formula, space group, case, method, volume per atom [A^3/atom]
Lu₂TaNbO₈, "Immm, no. 71", -, GGA-PBE, 13.0
CaAgO2, Cmme, -, GGA-PBEsol, 13.1
Ga₂AlPAs₂, "Imm2, no. 44", +1% biaxial strain in the (001) plane, GFN1-xTB (tight binding), 23.0
perovskite KNiF₃, -, -, GGA-PBE, 13.4